First-principles data

Q: What does r²SCAN+rVV10 with HSE06 band edges give for Li on Mo's site in 3R-MoS2 (R3m) (in the growth that favours it most, with chemical potentials relative to the elements of -2.27 eV for Li and -2.97 eV for Mo) (remark: not checked against measurements)?
A: The defect formation energy at the valence band maximum (q = +1) is 4.05 eV, the defect formation energy at the valence band maximum (q = 0) is 3.90 eV, the defect formation energy at the valence band maximum (q = -1) is 4.16 eV, the defect formation energy at the valence band maximum (q = -2) is 5.04 eV and the defect formation energy with EF halfway between the VBM and CBM is 3.45 eV.